DFT results

rev-vdW-DF2 run on VMo2TaSe8 (space group #156), +1.5% strain along [11-20], no Poisson relaxation finished: net magnetic moment = 0.07 μB/atom
HSE06 run on Ru2CoNi2Al3 (space group #160), +2% strain applied along the [1-100] axis (remark: doubtful: the cells may be in different spin or electronic states, so their differences needn't come from the stated change) finished: net magnetic moment = 0.42 μB/atom
rVV10 run on C20H14N2O8 (space group #2), P = 2 GPa (remark: without LO-TO splitting) finished: highest zone-center phonon frequency = 3157 cm-1
r²SCAN run on BaZrPbO5 (space group C2/c) finished: hole mass (harmonic mean over directions) = 0.746 m_e, median energy of the optical transitions = 6.993 eV
HSE06+D3(BJ) run on C11H17NO3 (space group #1) finished: calculated band gap = 5.65 eV
PBEsol run on W3MoS7Se, ultrathin sheet finished: calculated band gap = 1.78 eV
DD-RSH-CAM run on PbH3BrClF (space group Pnma), at 1 GPa finished: calculated band gap = 5.66 eV
PBEsol run on In4GaP4As (space group #119) finished: shear modulus (Hill average) = 33.49 GPa, Young's modulus (Hill average) = 86.13 GPa, elastic constant C11 = 118.9 GPa, elastic constant C12 = 29.43 GPa, elastic constant C13 = 52.35 GPa
HSE06@PBE run on Sb2SeS2, ultrathin sheet, strained -1.5% along both in-plane axes finished: calculated smallest direct gap = 1.899 eV
r²SCAN run on Pt16BiAs (space group #12) finished: elastic Debye temperature = 199.7 K
MACE-MPA-0 (machine-learned potential) run on Hf6MoCu (space group #47) finished: shear modulus (Hill average) = 47.11 GPa, Young's modulus (Hill average) = 125.0 GPa, Poisson's ratio (Hill average) = 0.326, longitudinal speed of sound in a polycrystal = 3.780 km/s, transverse speed of sound in a polycrystal = 1.920 km/s, elastic Debye temperature = 236.1 K
LDA run on TaW2S6 (space group #8) (remark: doubtful: it includes the strain energy of another functional's geometry) finished: formation energy = -1.10 eV/atom
HSE12s run on XA-type Fe2CoSi, (001)-plane biaxial strain: +2% (remark: doubtful: the run may have ended in a false, metastable or unconverged electronic or spin state) finished: density of states within about 0.2 eV of the Fermi level = 0.415 states/eV per atom, spin polarisation near the Fermi level = -52.57 %, largest spin moment on one atom = 3.188 μB
MACE-MPA-0 (machine-learned potential) run on Y4HfPt5 (space group #123) finished: volume = 20.8 Å³/atom
r²SCAN run on Cs2KGaF6 (space group #225) finished: shear modulus (Hill average) = 20.71 GPa, Young's modulus (Hill average) = 52.77 GPa, elastic constant C11 = 75.65 GPa, elastic constant C12 = 20.47 GPa, elastic constant C44 = 17.08 GPa
HSE12 run on GaAl2P3 (space group P3m1) finished: calculated smallest direct gap = 3.211 eV